crystal; method; remark; 0 K thermochemical limit for the reaction [eV]
the gas-phase dissociative electron attachment e⁻ + TiCp(OH)3 → TiCp(OH)2⁻ + OH; PBE0-D3(BJ)//ωB97X-D3(BJ); "not checked against measurements; a ground state's spin is unsure"; 3.86
gas-phase reaction e + PO2F → POF + O⁺ + 2e; CCSD(T)//ωB97X-D3(BJ); not checked against measurements; 18.16
the gas-phase dissociative electron attachment e⁻ + InMe2(GeH3) → InMe2 + GeH3⁻; CCSD(T)//ωB97X-D3(BJ); not checked against measurements; 1.04
the gas-phase dissociative ionization e⁻ + Al(NEtMe2) → Al + NEtMe2⁺ + 2 e⁻; r²SCAN-D4//ωB97X-D3(BJ); not checked against measurements; 8.05
gas-phase EI fragmentation pathway Zr(GeH3)Cl3 + e⁻ → [ZrCl3]⁺ + GeH3 + 2e⁻; B2GP-PLYP-D3(BJ)//ωB97X-D3(BJ); not checked against measurements; 10.30
gas-phase ion-pair formation e⁻ + Ir(MeCp)(C2H4)2 → Ir(C2H4)2⁺ + MeCp⁻ + e⁻; ωB97M-V//ωB97X-D3(BJ); "not checked against measurements; a ground state's spin is unsure"; 9.72
SiFCl⁺ + H + 2e⁻ channel in electron ionization of gaseous SiHFCl; CCSD(T)//ωB97X-D3(BJ); not checked against measurements; 11.98
reaction InF(OH)2(g) + e⁻ → In(OH)2⁻(g) + F(g); r²SCAN-D4//ωB97X-D3(BJ); not checked against measurements; 2.22